Computed values

Crystal, Symmetry, System, Functional, Remark, Result
hafnium(IV) silicate (HfSiO4), No. 141, C_O center, r2SCAN with HSE06 band edges, -, "maximum stable charge state, q_max 6 e; lowest stable defect charge state -2 e"
α-quartz silicon(IV) oxide, No. 154, "(C_O + Sn_Si) complex, charge -1, spin 1/2, about C1 symmetry, nucleus: O with 2 Si at 1.60 to 1.64 Å, 2.81 Å from the atom with the most spin", HSE06, -, "¹⁷O Fermi contact term -8.67 MHz; oxygen-17 anisotropic hyperfine constant b, defined by A∥ = a + 2b -5.46 MHz; nuclear quadrupole coupling constant of ¹⁷O -5.03 MHz; electric field gradient asymmetry parameter 0.33; ∫(ρ↑ − ρ↓) dV over the atom's Voronoi cell 0.032 electrons; local s-channel spin population (PAW-sphere projection) 0.001 electrons"
CH3C(CH2)(CH3)N* dissociation to CH3C(CH3)N* + CH2* on TaSi2(10-12)-Si, -, -, optB88-vdW//rev-vdW-DF2, not checked against measurements; the surface itself rearranges, reaction energy with each species adsorbed separately 0.39 eV
hydroxylated α-Al2O3(0001) surface with 15.3 bridging OH groups per nm², -, "band of the O-H stretch of hydrogen-bonded OH bonded to two Al (2 modes per cell) at the reacting site before the step O-H* + MoOCl4 → O-MoOCl3* + HCl, 1.4 nm² surface cell", r2SCAN+rVV10, such values missed their lab check in r2SCAN+rVV10, harmonic freq. (intensity-weighted avg.) 3583 cm⁻¹; harmonic frequency with H replaced by D 2608 cm⁻¹
polar orthorhombic ZrO2 (space group 29) with cation-site Y at 6.25% and compensating O vacancies on 1.56% of the O sublattice, -, "(111) film, ε_xx = ε_yy = +2%, single SQS cell (Zr30Y2O63), lowest unconstrained switching pathway found, 32 f.u. switched", HSE06 on r2SCAN+rVV10 geometries, -, calculated energy band gap (at the transition state) 5.1 eV
gas-phase reaction WO2(NH2)2 → WO2(NH2) + NH2, -, -, PBE0-D3(BJ), not checked against measurements, "bond dissociation enthalpy at 298 K 411.0 kJ/mol; entropy of reaction, ΔS_rxn (T = 298 K, P = 1 bar) 171 J/(mol K)"
hydroxylated m-HfO2(-111) with 2.3 terminal and 2.3 bridging OH groups per nm², -, "band of the O-H stretch of OH bonded to Hf (one mode per cell) at the reacting site before the step O-H* + SiMe2(NMe2)2 → O-SiMe2(NMe2)* + HNMe2, 1.3 nm² surface cell", r2SCAN+rVV10, such values missed their lab check in r2SCAN+rVV10, band position (harmonic approximation) 3809 cm⁻¹; anharmonic frequency (Morse estimate) 3623 cm⁻¹; harmonic frequency with H replaced by D 2772 cm⁻¹
gas-phase reaction e + CF3CHF → CF3CH + F⁺ + 2e, -, "parent molecule: 1,2,2,2-tetrafluoroethyl radical", PBE0-D3(BJ)//ωB97X-D3(BJ), not checked against measurements, thermochemical threshold at 0 K 22.57 eV
bare Mo(110), -, "reaction Mo(PhEt)2 → Mo(PhEt)* + PhEt* (Mo(PhEt)2 = bis(ethylbenzene)molybdenum) at a full inhibitor layer of acetylacetone (enol) (bound by Hacac → C5H7O2* + ½ H2; 3.3 per nm²), 1.54 nm² cell", r2SCAN+rVV10, "not checked against measurements; a structure isn't fully relaxed; from a constrained structure, not a true saddle; its electronic state is in doubt; the inhibitors move aside, over an unknown barrier", "ΔE_TS (vs. separated reactants) 8.16 eV; activation energy E_a referenced to the adsorbed state 8.91 eV; shift of the transition-state energy by the inhibitor, inhibited less uninhibited surface, each at its best site 11.42 eV"
"Si(100)-(2×1), with one H on each dimer atom", -, "surface Si atom (bonded to H and 2 Si, and to O of the adsorbate; 0.1 Å above the adsorbate-free surface's top heavy atom) beside reacted CO2 (inserted into a surface Si-Si bond), coverage 0.85 per nm²", r2SCAN on r2SCAN+rVV10 geometries, other products may be lower, "Q_Bader of Si (ground state) 1.43 e; Bader charge on Si in the core-hole state, including the charge of the hole 0.46 e"
Zr substituting for one Ni atom at a depth of 1.7 Å in Ni/Si-terminated NiSi(111), -, "unit cell with b < a < c, Zr leaves the site during geometry optimization", rev-vdW-DF2, "a whole plane shifted sideways, so it may depend on the slab's size; metastable, as a structure with a displaced host atom lies lower", Zr z-coordinate relative to the top atoms of the clean slab (positive towards vacuum) -0.92 Å; Δr(Zr) relative to the lattice site 0.89 Å; distance from the zirconium atom to its nearest nickel neighbor 2.52 Å; distance from the zirconium atom to its nearest silicon neighbor 2.64 Å; Zr Bader charge 1.35 e; maximal displacement magnitude among host atoms 1.33 Å
amorphous In-Ga-Zn oxide (In:Ga:Zn = 2:1:1), -, "O atom (neighbours Ga at 1.86 Å (which has 3 O), Zn at 2.02 Å (4 O), In at 2.20 Å (6 O), Zn at 2.37 Å (6 O); 3.02 Å from the defect) at an O vacancy (charge +1; the missing O was bonded to 1 Ga and 2 Zn; nearest metals Ga at 1.8 Å, Zn at 2.0 Å, Zn at 2.8 Å, Zn at 3.0 Å and Zn at 3.3 Å)", r²SCAN, not checked against measurements; a learned potential made the glass; this form is never the stable one in HSE06, ¹⁷O isotropic hyperfine coupling constant -40.1 MHz; smallest-magnitude principal value of the ¹⁷O hyperfine tensor -28.7 MHz; principal value of A(¹⁷O) with the second-largest magnitude -28.8 MHz; largest-magnitude principal value of the ¹⁷O hyperfine tensor -63.0 MHz
gas-phase ligand-exchange reaction SiH(CH3)3 + Zn(C2H5)2 → Si(CH2CH3)(CH3)3 + ZnH(C2H5), -, -, PW6B95-D3(BJ)//ωB97X-D3(BJ), not checked against measurements, singlet TS enthalpy relative to isolated reactants (T = 298 K) 135.6 kJ/mol
a free-standing (110) film of 8 cation layers cut from tetragonal (P42/nmc) Hf0.5Zr0.5O2, -, "indexed on a 3.6 × 3.6 × 5.2 Å cell, Hf and Zr in alternate planes, with 2 × (O replaced by 2 F) on each face per 26 Å² cell", r2SCAN+rVV10, not checked against measurements; it may have no barrier to the lower form; only metastable, ECoN in cation layer 1 (numbered from the side with the higher vacuum level) 6.9; ECoN in cation layer 2 (numbered from the side with the higher vacuum level) 6.8; ECoN in cation layer 3 (numbered from the side with the higher vacuum level) 6.7; ECoN in cation layer 4 (numbered from the side with the higher vacuum level) 6.6; ECoN in cation layer 5 (numbered from the side with the higher vacuum level) 6.7; ECoN in cation layer 6 (numbered from the side with the higher vacuum level) 6.7
asymmetric 46.8° grain boundary (1 -12 8)/(14 -3 2) (Σ19) in fcc Cu, -, -, r2SCAN + Landauer transport, this method missed its lab check, RA product 0.123 fΩ m²; mean electron reflectivity seen from the (1 -12 8) grain 13.7 %; mean electron reflectivity seen from the (14 -3 2) grain 11.0 %; Landauer conductance per unit area 1.004 ×10¹⁵ S/m²
amorphous-phase In2O3, -, "O atom (bonded to 4 In; 3.64 Å from the defect) at an O vacancy (charge +2; the missing O was bonded to 3 In; nearest metals In at 2.4 Å, In at 2.6 Å, In at 2.8 Å, In at 3.8 Å and In at 3.9 Å)", LAK on r2SCAN geometries, such values missed their lab check; a learned potential made the glass, C_Q (e²qQ/h) of ¹⁷O -2.56 MHz